Computed values

Q: What does DLPNO-CCSD(T)/CBS//B3LYP-D4 plus ωB97M-V/SMD solvation give for the aqueous cleavage of the P-O bond of PO(OH)2-OPO(OH)2 (a cluster model of phosphosilicate glass) by acid hydrolysis with H3O⁺ (3 further explicit waters, etchant at 1 mol/L, associative path) (remark: this method missed its lab check; in ωB97M-V/SMD it lies below a neighboring minimum, so is no barrier from that side; probably too high, as the hydronium must stay beside the bond)?
A: The Gibbs energy of the first transition state relative to the separated reactants (P-O forms and H transfer, 25 °C) is 78.9 kJ/mol.

Task: estimate the ωB97M-V/SMD//B3LYP-D4 result for the aqueous cleavage of the Si-Si bond of SiH-Si at a corner of a ten-atom cage cut from silicon and capped with H, as on a (111) face (a cluster model of silicon) by water (in neat water with 3 additional explicit waters, associative route) (remark: this method missed its lab check; in ωB97M-V/SMD it lies below a neighboring minimum, so is no barrier from that side).
Answer: Gibbs energy of the first transition state relative to the separated reactants (Si-O forms and 2 H transfers, 25 °C) 116.2 kJ/mol and Gibbs energy of the third transition state relative to the separated reactants (2 H transfers, 25 °C) 128.2 kJ/mol

Q: What does ωB97M-V/SMD//B3LYP-D4 give for the aqueous cleavage of the Ge-O bond of Ge(OH)3-OSi(OH)3 (a cluster model of SiGe's oxide) by acid hydrolysis with H3O⁺ (3 further explicit waters, etchant at 1 mol/L, associative path) (remark: this method missed its lab check; in ωB97M-V/SMD it lies below a neighboring minimum, so is no barrier from that side; probably too high, as the hydronium must stay beside the bond)?
A: The Gibbs energy of the first transition state relative to the separated reactants (Ge-O forms, 25 °C) is 43.3 kJ/mol, the Gibbs energy of the second transition state relative to the separated reactants (H transfer, 25 °C) is 60.7 kJ/mol and the Gibbs energy of the third transition state relative to the separated reactants (Ge-O breaks and H transfer, 25 °C) is 63.2 kJ/mol.

Q: What does r²SCAN-D4/SMD//B3LYP-D4 give for HF-induced Ge-H cleavage in GeH(GeH3)F-H (Ge cluster model, aqueous) (3 additional explicit H₂O, etchant at 1 mol L⁻¹, associative reaction path) (remark: this method missed its lab check; in ωB97M-V/SMD it lies below a neighboring minimum, so is no barrier from that side)?
A: The Gibbs energy of the first transition state relative to the separated reactants (Ge-F forms and 2 H transfers, 25 °C) is 33.0 kJ/mol.

Task: estimate the PBE0-D3(BJ)/SMD//B3LYP-D4 result for aqueous Ge-H hydrolysis of the SiGe model cluster GeH(SiH3)F-H by H2O (in neat water with 3 additional explicit waters, associative route) (remark: this method missed its lab check; no saddle was found, so a constrained structure stands in for it).
Answer: Gibbs energy of the first transition state relative to the separated reactants (Ge-O forms, 25 °C) 24.8 kJ/mol

Q: What does r²SCAN-D4/SMD//B3LYP-D4 give for the aqueous cleavage of the Si-F bond of Si(OSiH3)3-F (a cluster model of fluorinated SiO2) by HO2⁻ (keeping its O-O bond) (3 additional explicit H₂O, etchant at 1 mol L⁻¹, associative reaction path) (remark: this method missed its lab check; the vibrations don't confirm a saddle)?
A: The Gibbs energy of the first transition state relative to the separated reactants (Si-O forms, 25 °C) is 25.4 kJ/mol.

Task: estimate the ωB97M-V/C-PCM//B3LYP-D4 result for B-O bond cleavage in BF2-OSi(OH)3 (a borosilicate glass cluster model) by F⁻ in aqueous solution (3 additional explicit H₂O, etchant at 1 mol L⁻¹, associative reaction path) (remark: this method missed its lab check; no saddle was found, so a constrained structure stands in for it; in ωB97M-V/SMD it lies below a neighboring minimum, so is no barrier from that side).
Answer: Gibbs energy of the first transition state relative to the separated reactants (B-O forms, 25 °C) 2.4 kJ/mol

Q: What does r²SCAN-D4/SMD//B3LYP-D4 give for the silicon nitride wet-etch step in which aqueous H3O⁺ breaks the Si-N bond of the model cluster Si(NHSiH3)2(NH2)-NHSiH3 by acid hydrolysis (3 additional explicit H₂O, etchant at 1 mol L⁻¹, associative reaction path) (remark: this method missed its lab check; no saddle was found, so a constrained structure stands in for it)?
A: The Gibbs energy of the first transition state relative to the separated reactants (Si-O forms, 25 °C) is 18.0 kJ/mol.

Task: estimate the PBE0-D3(BJ)/SMD//B3LYP-D4 result for the hydrolytic cleavage of the Ge–H bond in Ge(OH)3-H in liquid water (in neat water with 3 additional explicit waters, associative route) (remark: this method missed its lab check; in ωB97M-V/SMD it lies below a neighboring minimum, so is no barrier from that side).
Answer: Gibbs energy of the first transition state relative to the separated reactants (Ge-O forms and 2 H transfers, 25 °C) 68.9 kJ/mol

Task: estimate the r²SCAN-D4/SMD//B3LYP-D4 result for the aqueous cleavage of the Si-Si bond of Si(SiH3)2F-SiH3 (a cluster model of silicon) by OH⁻ (3 further explicit waters, etchant at 1 mol/L, associative path) (remark: this method missed its lab check; in ωB97M-V/SMD it lies below a neighboring minimum, so is no barrier from that side).
Answer: Gibbs energy of the first transition state relative to the separated reactants (Si-O forms and H transfer, 25 °C) 17.8 kJ/mol

Task: estimate the r²SCAN-D4/SMD//B3LYP-D4 result for Si–Ge bond oxidation in SiH(GeH3)(SiH3)-GeH3 (SiGe cluster model) by aqueous H2O2 (3 additional explicit water molecules, 1 M etchant, stepwise oxidation) (remark: this method missed its lab check; in ωB97M-V/SMD it lies below a neighboring minimum, so is no barrier from that side).
Answer: Gibbs energy of the first transition state relative to the separated reactants (Si-O forms and 2 H transfers, 25 °C) 87.1 kJ/mol

Q: What does r²SCAN-D4/SMD//B3LYP-D4 give for the aqueous cleavage of the Ge-Ge bond of GeH2(GeH3)-GeH3 (a cluster model of germanium) by water (helped by ethylenediamine) (3 additional explicit water molecules, 1 M etchant, direct pathway without adduct formation) (remark: this method missed its lab check; no saddle was found, so a constrained structure stands in for it)?
A: The Gibbs energy of the first transition state relative to the separated reactants (Ge-O forms, Ge-Ge breaks and 2 H transfers, 25 °C) is 119.8 kJ/mol.

Task: estimate the ωB97M-V/SMD//B3LYP-D4 result for the GeF3-H + CH3CO3H reaction (Ge–H oxidation, aqueous) (3 additional explicit water molecules, 1 M etchant, stepwise oxidation) (remark: this method missed its lab check; no saddle was found, so a constrained structure stands in for it; in ωB97M-V/SMD it lies below a neighboring minimum, so is no barrier from that side).
Answer: Gibbs energy of the first transition state relative to the separated reactants (Ge-O forms and H transfer, 25 °C) 33.1 kJ/mol

Q: What does r²SCAN-D4/SMD//B3LYP-D4 give for the aqueous cleavage of the Si-Cl bond of SiH2(SiH3)-Cl (a cluster model of silicon after a halogen's etch) by water (3 further explicit waters, in pure water, associative path) (remark: this method missed its lab check; no saddle was found, so a constrained structure stands in for it)?
A: The Gibbs energy of the first transition state relative to the separated reactants (Si-O forms, 25 °C) is 23.3 kJ/mol.

Q: What does ωB97M-V/SMD//B3LYP-D4 give for Ge–Si bond oxidation in GeH(GeH3)(SiH3)-SiH3 (SiGe cluster model) by aqueous H2O2 (3 additional explicit water molecules, 1 M etchant, stepwise oxidation) (remark: this method missed its lab check; no saddle was found, so a constrained structure stands in for it)?
A: The Gibbs energy of the first transition state relative to the separated reactants (Si-O forms, Ge-Si breaks and 2 H transfers, 25 °C) is 112.5 kJ/mol.

Q: What does r²SCAN-D4/SMD//B3LYP-D4 give for the aqueous cleavage of the Ga-N bond of Ga(OH)2(H2O)-NHGa(OH)2(H2O) (a cluster model of GaN) by H3PO4 (3 further explicit waters, etchant at 1 mol/L, a path on which the metal first binds the new group) (remark: this method missed its lab check; no saddle was found, so a constrained structure stands in for it; includes the metal's uptake of water; the metal may hold too few waters; forms with a further bridge, which can be much lower, were left out)?
A: The Gibbs energy of the first transition state relative to the separated reactants (Ga-O forms, 25 °C) is -18.2 kJ/mol.

Q: What does ωB97M-V/C-PCM//B3LYP-D4 give for Si–O bond cleavage in SiF3-OSiF3 (a cluster model of SiO2) by HF2⁻ in aqueous solution (3 additional explicit H₂O, etchant at 1 mol L⁻¹, associative reaction path) (remark: this method missed its lab check; no saddle was found, so a constrained structure stands in for it)?
A: The Gibbs energy of the first transition state relative to the separated reactants (Si-O forms and H transfer, 25 °C) is 59.3 kJ/mol.

Task: estimate the PBE0-D3(BJ)/SMD//B3LYP-D4 result for Si-Si bond cleavage in SiH(OSiH3)(SiH3)-SiH3 (a cluster model of the native oxide on silicon) by OH⁻ in aqueous solution (3 additional explicit H₂O, etchant at 1 mol L⁻¹, associative reaction path) (remark: this method missed its lab check; in ωB97M-V/SMD it lies below a neighboring minimum, so is no barrier from that side).
Answer: Gibbs energy of the first transition state relative to the separated reactants (Si-O forms and H transfer, 25 °C) 37.0 kJ/mol

Q: What does ωB97M-V/SMD//B3LYP-D4 give for the aqueous cleavage of the Si-Si bond of SiH-Si across the dimer of a nine-atom cage cut from Si(100) and capped with H (a cluster model of silicon) by HF (3 additional explicit water molecules, 1 M etchant, direct pathway without adduct formation) (remark: this method missed its lab check; no saddle was found, so a constrained structure stands in for it)?
A: The Gibbs energy of the first transition state relative to the separated reactants (Si-F forms, Si-Si breaks and 2 H transfers, 25 °C) is 94.6 kJ/mol.

Q: What does LC-ωPBE-D3(BJ)/SMD//B3LYP-D4 give for the aqueous oxidation of the Ge-Ge bond of GeH2(OH)-GeH3 (a cluster model of germanium) by H2O2 (3 further explicit waters, etchant at 1 mol/L, multistep oxidation) (remark: this method missed its lab check; in ωB97M-V/SMD it lies below a neighboring minimum, so is no barrier from that side)?
A: The Gibbs energy of the first transition state relative to the separated reactants (Ge-O forms and 2 H transfers, 25 °C) is 93.7 kJ/mol.

Q: What does PBE0-D3(BJ)/SMD//B3LYP-D4 give for the aqueous cleavage of the Si-Ge bond of SiH2F-GeH3 (a cluster model of SiGe) by F⁻ (3 further explicit waters, etchant at 1 mol/L, associative path) (remark: this method missed its lab check; no saddle was found, so a constrained structure stands in for it; in ωB97M-V/SMD it lies below a neighboring minimum, so is no barrier from that side)?
A: The Gibbs energy of the first transition state relative to the separated reactants (Si-F forms, 25 °C) is 31.4 kJ/mol.

Q: What does PBE0-D3(BJ)/SMD//B3LYP-D4 give for HF2⁻ attack on Si(OSiH3)(SiH3)2–H (molecular model of native silicon oxide) in water with rupture of the Si–H bond (3 additional explicit H₂O, etchant at 1 mol L⁻¹, associative reaction path) (remark: this method missed its lab check; no saddle was found, so a constrained structure stands in for it)?
A: The Gibbs energy of the first transition state relative to the separated reactants (Si-F forms, 25 °C) is 88.3 kJ/mol.

Task: estimate the r²SCAN-D4/SMD//B3LYP-D4 result for H3PO4-induced Si–O bond scission in Si(CH3)2F–OSiH3 (low-k OSG cluster model) in water (3 additional explicit H₂O, etchant at 1 mol L⁻¹, associative reaction path) (remark: this method missed its lab check; in ωB97M-V/SMD it lies below a neighboring minimum, so is no barrier from that side).
Answer: Gibbs energy of the first transition state relative to the separated reactants (Si-O forms, 25 °C) 73.4 kJ/mol

Q: What does LC-ωPBE-D3(BJ)/SMD//B3LYP-D4 give for aqueous-phase oxidation of SiH2F-H at the Si-H bond by the HO2⁻ anion (3 additional explicit water molecules, 1 M etchant, stepwise oxidation) (remark: this method missed its lab check; in ωB97M-V/SMD it lies below a neighboring minimum, so is no barrier from that side)?
A: The Gibbs energy of the first transition state relative to the separated reactants (Si-O forms, 25 °C) is 23.9 kJ/mol.